First-principles data

| Crystal | Symmetry | Case | Theory | Remark | Result |
|---|---|---|---|---|---|
| 4H-SiC | - | nickel interstitial (Ni_i) | DD-RSH-CAM | a lower state may be missing; less sure for a partly filled d or f shell; this method missed its lab check | charge-state transition level (+1/+2) referenced to the VBM 1.39 eV; charge-state transition level (+1/+2) under the CBM 1.94 eV; charge-state transition level (0/+1) referenced to the VBM 1.67 eV; charge-state transition level (0/+1) under the CBM 1.67 eV |
| monoclinic ZrO2 | P2_1/c | titanium interstitial (Ti_i) | DD-RSH-CAM | a lower state may be missing; less sure for a partly filled d or f shell; this method missed its lab check | charge-state transition level (+3/+4) referenced to the VBM 3.15 eV; charge-state transition level (+3/+4) under the CBM 3.14 eV; charge-state transition level (+2/+3) referenced to the VBM 4.01 eV; charge-state transition level (+2/+3) under the CBM 2.27 eV; charge-state transition level (+1/+2) referenced to the VBM 4.85 eV; charge-state transition level (+1/+2) under the CBM 1.44 eV |
| substitutional defect Te_Ga in an unsupported GaTe sheet one monolayer thick | - | - | HSE06 | such values missed their lab check | charge-state transition level (-2/-1) referenced to the VBM 2.57 eV; charge-state transition level (-2/-1) under the CBM -0.40 eV; CTL (-1/-2) w.r.t. vacuum -3.16 eV |
| C-type Dy2O3 | - | substitutional gallium on the dysprosium site (Ga_Dy), substitutional site 8a, coordination number 6 with O ligands, mean bond length at the site 2.28 Å | HSE06 | the carriers may be the host's own; a charge may not be stable; the host's gap may be too narrow; 4f levels left out | charge-state transition level (0/+2) referenced to the VBM 0.60 eV; charge-state transition level (0/+2) under the CBM 4.88 eV |
| Al7BN8 | Cm | substitutional molybdenum on the boron site (Mo_B), chemically ordered alloy | r²SCAN with HSE06 band edges | less sure for a partly filled d or f shell; the host's gap may be too narrow | charge-state transition level (+1/+2) referenced to the VBM 1.55 eV; charge-state transition level (+1/+2) under the CBM 3.53 eV; charge-state transition level (0/+1) referenced to the VBM 3.45 eV; charge-state transition level (0/+1) under the CBM 1.63 eV; charge-state transition level (-1/0) referenced to the VBM 3.92 eV; charge-state transition level (-1/0) under the CBM 1.17 eV |
| diamond (C) | - | divacancy (V2) (V_C–V_C), ground-state configuration in each charge state | HSE06 | the spin is unsure | charge-state transition level (-1/0) referenced to the VBM 2.34 eV; pressure coefficient of the energy separation from the VBM up to the (0/-1) level -1 meV/GPa; d(EC − ET)/dp, 0/-1 level 6 meV/GPa |
| bixbyite In2O3 | Ia-3 | tungsten interstitial (W_i) | HSE06 | a lower state may be missing; spin-orbit coupling matters here, and is left out; a less sure level; may be too deep; less sure for a partly filled d or f shell; the host's gap may be too narrow; this method missed its lab check | charge-state transition level (+3/+4) referenced to the VBM 2.30 eV; charge-state transition level (+3/+4) under the CBM 0.31 eV |
| ferroelectric orthorhombic HfO2 | - | substitutional carbon on the oxygen site adjacent to substitutional magnesium on the hafnium site (C_O–Mg_Hf), ground-state configuration in each charge state | DD-r²SCAN | not checked against measurements | charge-state transition level (+1/+2) referenced to the VBM 3.85 eV; pressure coefficient of the energy separation from the VBM up to the (+2/+1) level -15 meV/GPa; d(EC − ET)/dp, +2/+1 level 27 meV/GPa |
| Ga monovacancy in a free-standing GaS monolayer | - | - | dielectric-dependent range-separated hybrid r²SCAN | the defect holds the carrier little better than the perfect sheet does; such values missed their lab check | charge-state transition level (+1/+2) referenced to the VBM -0.15 eV; charge-state transition level (+1/+2) under the CBM 4.44 eV; CTL (+2/+1) w.r.t. vacuum -7.49 eV |
| molybdenite (MoS2) | P6_3/mmc | substitutional tin on the sulfur site (Sn_S) | G₀W₀@r²SCAN + r²SCAN+rVV10 relaxation energies | not converged with the cell's size; not checked against measurements | charge-state transition level (-2/-1) referenced to the VBM 1.07 eV |
| N on O's site in amorphous InGaZnO4 (cooled at 3 K/ps) | - | mean over sites | r²SCAN | a learned potential made the glass; not checked against measurements, and a related check on crystals missed | charge-state transition level (-1/+1) referenced to the VBM 0.72 eV |
| sinoite (Si2ON2) | - | tungsten interstitial (W_i) | HSE06 | a lower state may be missing; spin-orbit coupling matters here, and is left out; less sure for a partly filled d or f shell; a charge may not be stable; the host's gap may be too narrow; this method missed its lab check | charge-state transition level (+1/+2) referenced to the VBM 3.14 eV; charge-state transition level (+1/+2) under the CBM 3.45 eV; charge-state transition level (0/+1) referenced to the VBM 3.17 eV; charge-state transition level (0/+1) under the CBM 3.43 eV; charge-state transition level (-2/-1) referenced to the VBM 5.38 eV; charge-state transition level (-2/-1) under the CBM 1.22 eV |
| CuAu-I ordered In0.5Ga0.5As | - | arsenic–gallium divacancy (V_As–V_Ga), alloy with ordered site occupancies, energetically preferred defect structure taken separately for each charge | DD-r²SCAN | not checked against measurements | charge-state transition level (-2/0) referenced to the VBM 0.33 eV; pressure coefficient of the energy separation from the VBM up to the (0/-2) level -92 meV/GPa; d(EC − ET)/dp, 0/-2 level 192 meV/GPa |
| β-Si3N4 | - | substitutional selenium on the nitrogen site (Se_N), N site with Si coordination number 3 and average bond distance 1.73 Å, supercell moment 1 μB for charge 0, 0 μB for charge -1 | DD-r²SCAN | one charge is never the lowest (negative U) | charge-state transition level (-1/0) referenced to the VBM 4.32 eV; charge-state transition level (-1/0) under the CBM 2.63 eV |
| wurtzite AlN | P6_3mc | substitutional oxygen on the nitrogen site (O_N) | r²SCAN with HSE06 band edges | a charge may not be stable; the host's gap may be too narrow; this method missed its lab check | charge-state transition level (-1/+1) referenced to the VBM 5.26 eV; charge-state transition level (-1/+1) under the CBM 0.34 eV |
| wurtzite ZnO | P63mc | vacancy of O next to a vacancy of Zn, in its lowest form at each charge | HSEsol | one charge would lose its carrier to a band; not checked against measurements | charge-state transition level (+1/+2) referenced to the VBM -0.05 eV; pressure coefficient of the energy separation from the VBM up to the (+2/+1) level -24 meV/GPa; d(EC − ET)/dp, +2/+1 level 39 meV/GPa |
| diamond cubic Si | Fd-3m | vacancy of Si next to a vacancy of Si, net spin 0 μB at charge 0 and 1 μB at charge -1 | HSE06 | may be a broken-symmetry spin state; the spin is unsure | charge-state transition level (-1/0) referenced to the VBM 0.80 eV; charge-state transition level (-1/0) under the CBM 0.33 eV |
| one N atom replacing one O atom in amorphous In-Ga-Zn oxide (In:Ga:Zn atomic ratio 10:1:1) | - | O site, first-shell In at 2.09, 2.15, 2.26 and 2.42 Å in the undefected cell | r²SCAN | a learned potential made the glass; not checked against measurements, and a related check on crystals missed; one site in one model; includes a lasting rearrangement of the glass | charge-state transition level (-1/+1) referenced to the VBM 0.63 eV |
| isolated Zn atom dissolved in a-SiOₓ of composition x = 1.75 | - | ground-state site in each structural model, averaged over models | HSE06 on r²SCAN geometries | not checked against measurements; the glass is a bond-switching model | charge-state transition level (0/+2) referenced to the VBM 1.54 eV |
| Cr substituting for Mo in free-standing monolayer 2H-MoSe2 | - | - | r²SCAN+rVV10 + spin-orbit coupling | such values missed their lab check | charge-state transition level (-1/0) referenced to the VBM 1.29 eV; charge-state transition level (-1/0) under the CBM 0.17 eV; CTL (0/-1) w.r.t. vacuum -4.19 eV; charge-state transition level (-2/-1) referenced to the VBM 2.16 eV; charge-state transition level (-2/-1) under the CBM -0.70 eV; CTL (-1/-2) w.r.t. vacuum -3.32 eV |
| free-standing 2H-WS2 monolayer with an adsorbed W atom | - | - | dielectric-dependent range-separated hybrid r²SCAN | the same atoms are lower as another defect; such values missed their lab check | charge-state transition level (0/+1) referenced to the VBM 1.07 eV; charge-state transition level (0/+1) under the CBM 1.86 eV; CTL (+1/0) w.r.t. vacuum -5.36 eV; charge-state transition level (-1/0) referenced to the VBM 2.37 eV; charge-state transition level (-1/0) under the CBM 0.55 eV; CTL (0/-1) w.r.t. vacuum -4.06 eV |
| α-Ga2O3 | R-3c | La on Ga's site | DD-RSH-CAM | less sure for a partly filled d or f shell; the host's gap may be too wide | charge-state transition level (+1/+3) referenced to the VBM 1.32 eV; charge-state transition level (+1/+3) under the CBM 4.59 eV; charge-state transition level (0/+1) referenced to the VBM 1.63 eV; charge-state transition level (0/+1) under the CBM 4.27 eV |
| wurtzite BeO | P6_3mc | molybdenum interstitial (Mo_i) | DD-RSH-CAM | a lower state may be missing; less sure for a partly filled d or f shell; the carriers may be the host's own; a charge may not be stable; the host's gap may be too wide; the guest may have taken a host atom's site; this method missed its lab check | charge-state transition level (+4/+5) referenced to the VBM 1.69 eV; charge-state transition level (+4/+5) under the CBM 9.98 eV |
| an adatom of Co on free-standing monolayer phosphorene | - | - | r²SCAN+rVV10 | the same atoms are lower as another defect; such values missed their lab check | charge-state transition level (0/+1) referenced to the VBM 0.28 eV; charge-state transition level (0/+1) under the CBM 0.75 eV; CTL (+1/0) w.r.t. vacuum -4.92 eV; charge-state transition level (-1/0) referenced to the VBM 1.34 eV; charge-state transition level (-1/0) under the CBM -0.31 eV; CTL (0/-1) w.r.t. vacuum -3.86 eV |